1. rutile germanium oxide, nitrogen-for-oxygen substitution, spin magnetic moments of 0 and 1 μB in charge states +3 and +2, respectively: HISS (remark: it has rearranged away from the named sites; one charge is never the lowest (negative U); the same atoms are lower as another defect; a lower electronic state was found; such values missed their lab check) reorganization energy in charge state +3, from the optimized geometry of charge state +2 2.61 eV
2. ZrSiO4 in I41/amd, Rh on Zr's site: DD-RSH-CAM (remark: less sure for a partly filled d or f shell; the carriers may be the host's own; a charge may not be stable) (−2/−3) defect level above the top of the valence band 6.69 eV, (−2/−3) defect level below the bottom of the conduction band 1.31 eV